First-principles data

formula	system	theory	remark	free-surface segregation energy from a substitutional site in bulk Cu (negative if bound) (solute at its most stable site on either fracture surface) [eV]
Ar segregated at the Σ5 (310)[001] symmetric tilt grain boundary in fcc Cu	one segregated atom for every 0.81 nm² of boundary	DFT-r2SCAN	not checked against measurements	-6.05